Calculated properties

LaSbS3 in P21/c by r²SCAN+rVV10 => nearest neighbours (Sb–S) 2.41 Å, nearest neighbours (La–S) 2.87 Å
hexagonal TiNbCP in P-6m2, hexagonal by r²SCAN => nearest neighbours (Ti–C) 2.17 Å, nearest neighbours (Nb–C) 2.24 Å, nearest neighbours (Ti–P) 2.51 Å, nearest neighbours (Nb–P) 2.55 Å
orthorhombic Ba$_2$AgGe$_3$ in Fmmm, orthorhombic by r²SCAN => nearest neighbours (Ge–Ge) 2.50 Å, nearest neighbours (Ag–Ge) 2.61 Å, nearest neighbours (Ba–Ge) 3.48 Å, nearest neighbours (Ba–Ag) 3.57 Å
orthorhombic TaFeAl in Imma, orthorhombic by r²SCAN => nearest neighbours (Fe–Fe) 2.44 Å, nearest neighbours (Fe–Al) 2.47 Å, nearest neighbours (Ta–Al) 2.89 Å
KTl3Cr2O8 in P-3m1 by r²SCAN => nearest neighbours (Cr–O) 1.64 Å, nearest neighbours (Tl–O) 2.44 Å, nearest neighbours (K–O) 2.69 Å
triclinic Mn$_{12}$O$_7$F$_{17}$ in P1, triclinic by r²SCAN+U => nearest neighbours (Mn–O) 1.87 Å, nearest neighbours (Mn–F) 1.95 Å
hexagonal Ni$_6$Si$_2$P in P-62m, hexagonal by r²SCAN => nearest neighbours (Ni–P) 2.21 Å, nearest neighbours (Ni–Si) 2.25 Å
hexagonal Au$_2$Zn in P6$_3$/mmc, hexagonal by r²SCAN => nearest neighbours (Au–Zn) 2.59 Å, nearest neighbours (Au–Au) 2.82 Å
Na2Ga2TeSe3 in C2 by r²SCAN+rVV10 => nearest neighbours (Ga–Se) 2.40 Å, nearest neighbours (Ga–Te) 2.61 Å, nearest neighbours (Na–Se) 2.87 Å
BaCo2Ga9 in P6/mmm by r²SCAN => nearest neighbours (Co–Ga) 2.26 Å, nearest neighbours (Ba–Ga) 3.49 Å
La2Cu3Ge5 in Ibam by r²SCAN => nearest neighbours (Cu–Ge) 2.40 Å, nearest neighbours (La–Ge) 3.13 Å
monoclinic C$_{10}$H$_{12}$N$_6$O$_2$ in P2$_1$/c, monoclinic by r²SCAN+rVV10 => nearest neighbours (H–O) 0.97 Å, nearest neighbours (C–H) 1.08 Å, nearest neighbours (C–N) 1.31 Å, nearest neighbours (C–C) 1.38 Å